DFT results

At the rev-vdW-DF2//r2SCAN+rVV10 level, the removal of one surface atom as ZrI4(g) on I/ZrN(100) with 7.2 I atoms nm⁻² adsorbed on the originally clean surface (0.84 nm^2 surface supercell) (remark: not checked against measurements; an upper bound) shows a removal energy (at the easiest site found, with any ligands taken from the surface) of 4.26 eV.

According to r2SCAN+rVV10, the removal of one surface atom as GeCl2(g) on initially bare Ge(100), with buckled dimers (p(2×2)), after adsorbing 6.3 HCl per nm² (1.28 nm² cell) (remark: not checked against measurements; a rebuilt layer, which a real surface needn't reach; an upper bound) has a removal energy (at the easiest site found, with any ligands taken from the surface) of 1.84 eV.

At the RPBE//r2SCAN+rVV10 level, the removal of one surface atom as SiBr4(g) on H-covered 4H-SiC(0001) face (H:Si = 1:1 in the top layer) after 6.1 H per nm² are replaced by Br (0.98 nm^2 surface supercell) (remark: not checked against measurements; an upper bound; on the hexagonally stacked one of this polytype's two terraces) shows a removal energy (at the easiest site found, with any ligands taken from the surface) of 6.03 eV.

According to rev-vdW-DF2//r2SCAN+rVV10, the removal of one surface atom as GeH2(g) on Si0.5Ge0.5(100)-(2×1), with one H on each dimer atom, after adsorbing 2.4 HCl per nm² (1.23 nm² cell) (remark: not checked against measurements; a rebuilt layer, which a real surface needn't reach; an upper bound; one random arrangement of the alloy) has a removal energy (at the easiest site found, with any ligands taken from the surface) of 2.75 eV.